Computed values

HfCuRbTeS2 in Cmcm was studied in r²SCAN+rVV10, where its ΔHf equals -1.25 eV/atom.

Zn2Ca in P63/mmc was studied in r2SCAN, where its ΔHf equals -0.30 eV/atom. In experiments on Zn2Ca (Imma), the formation enthalpy is -22.5 kcal/mol (298 K).

Within r2SCAN, Au5AgPd2Ca2 in P4/mbm is found to have a ΔHf of -0.53 eV/atom.

InPO4·2H2O in P21/c was studied in r2SCAN, where its ΔHf equals -1.66 eV/atom.

BaMg4Sn3 in P4/mmm was studied in r2SCAN, where its ΔHf equals -0.46 eV/atom.

Sr11Ge4N6 in P4/nbm was studied in r2SCAN, where its ΔHf equals -0.75 eV/atom.

VAgAu4 in Pmmm was studied in r2SCAN, where its ΔHf equals -0.09 eV/atom.

RbNaCa2Cl6 in R3 was studied in r²SCAN+rVV10, where its ΔHf equals -2.56 eV/atom.

AgAm2Cl8 in C2/m was studied in r²SCAN+rVV10, where its ΔHf equals -1.88 eV/atom.

ordered Ba0.1875Ca0.8125 in Amm2 was studied in r2SCAN, where its ΔHf equals 0.02 eV/atom.

AlNbO4 in C2/m was studied in r2SCAN, where its ΔHf equals -3.05 eV/atom.

Within r2SCAN, AuPdCaGe in P4/nmm is found to have a ΔHf of -0.68 eV/atom.

Within r2SCAN, Ru2MgY2 in C2/c is found to have a ΔHf of -0.23 eV/atom.

Within r2SCAN, Cs2O3H in Fmmm is found to have a ΔHf of -1.15 eV/atom.

Within r²SCAN+rVV10, LaSr2TlS4 in P2/m is found to have a ΔHf of -2.05 eV/atom.

BiIn9Mg2 in P4/mmm was studied in r2SCAN, where its ΔHf equals -0.02 eV/atom.

Pr2Te4O11 in C2/c was studied in r2SCAN, where its ΔHf equals -1.95 eV/atom.

GaCeBa2S5 in Cmc21 was studied in r²SCAN+rVV10, where its ΔHf equals -2.03 eV/atom.

RuCoAs4 in P2/m was studied in r2SCAN, where its ΔHf equals -0.34 eV/atom.

Within r²SCAN+U, HfNpSr2O6 in C2/m is found to have a ΔHf of -3.57 eV/atom.

Pt5Rh5W2 in C2/m was studied in r2SCAN, where its ΔHf equals -0.24 eV/atom.

Within r²SCAN+U, V2ZrScO6 in P1 is found to have a ΔHf of -3.16 eV/atom.

Within r2SCAN, Zn2Ca13 in P-1 is found to have a ΔHf of -0.03 eV/atom.

Within r2SCAN, PtMgSr in Pnma is found to have a ΔHf of -0.79 eV/atom.

Within r2SCAN, GaZrRu2 in P4/mmm is found to have a ΔHf of -0.60 eV/atom.

PaLa2Rb2Se6 in C2/m was studied in r²SCAN+rVV10, where its ΔHf equals -1.95 eV/atom.

Within r2SCAN, Sc2Pt3 in Fdd2 is found to have a ΔHf of -1.19 eV/atom.

Ca2FeTaO6 in P21/m was studied in r²SCAN+U, where its ΔHf equals -3.00 eV/atom.

Within r²SCAN+rVV10, C16H12Cl3FeN2O2 in P-1 is found to have a ΔHf of -0.19 eV/atom.

Within r2SCAN, ZnAu2Pd2 in C2/m is found to have a ΔHf of -0.27 eV/atom.

Within r2SCAN, SnGa2Au2Ba in P-3m1 is found to have a ΔHf of -0.44 eV/atom.

PuRb3F7 in Cm was studied in r2SCAN, where its ΔHf equals -3.45 eV/atom.